Simulation summary

r²SCAN on PBEsol geometries gives tantalum atoms randomly occupying tungsten lattice sites in cubic tungsten (W) in Im3̄m (6.0 per 100 lattice sites) a g(EF), electronic density of states per atom at the Fermi level of 0.38 states/(eV atom).

RPBE on rescaled r²SCAN geometries gives a freestanding 1.3-nm-thick (0001)-oriented thin film of hexagonal tantalum nitride (TaN) in P6̄m2 (9 atomic layers, both faces Ta-terminated, with 6.7 H atoms/nm² adsorbed in an ordered layer on the top face) (remark: a slightly lower magnetic state may exist) a density of states at the Fermi energy per conductor atom of 0.235 states/(eV atom).

r²SCAN on PBEsol geometries predicts that randomly placed interstitial O atoms in Co2Si in Pnma (6.2 per 100 lattice sites, begun with parallel moments) (remark: any ferromagnetism of this host is weak, and may not be real; this functional tends to overestimate metals' moments) has a g(EF), electronic density of states per atom at the Fermi level of 0.49 states/(eV atom).

LDA on PBEsol geometries gives amorphous-phase Ru₇₂Al₁₈C₁₀ (melt-quenched) (remark: some light atoms bonded to each other; a learned potential made the glass) an electronic DOS N(εF) per atom of 0.85 states/(eV atom).

LDA on PBEsol geometries gives randomly placed Mn atoms on Ru sites in Ru in P63/mmc (12.0 per 100 lattice sites, begun with parallel moments) a g(EF), electronic density of states per atom at the Fermi level of 0.82 states/(eV atom).

r2SCAN gives a free-standing 0.47 nm diameter [100] nanowire of ScAl in Pm-3m (3 atoms per repeat, as Al2Sc) (remark: the relaxation wasn't fully converged; magnetic here, unlike the bulk, perhaps spuriously) a g(EF), electronic density of states per atom at the Fermi level of 0.726 states/(eV atom).

PBEsol predicts that a random distribution of interstitial oxygen in orthorhombic zirconium disilicide (ZrSi₂) in Cmcm (5.9 per 100 lattice sites) has a g(EF), electronic density of states per atom at the Fermi level of 0.25 states/(eV atom).

r2SCAN gives a freestanding [100]-oriented nanowire, 0.47 nm in diameter, of cubic platinum dialuminide (PtAl₂) in Fm3̄m (6 atoms per repeat, as Al4Pt2) a g(EF), electronic density of states per atom at the Fermi level of 0.455 states/(eV atom).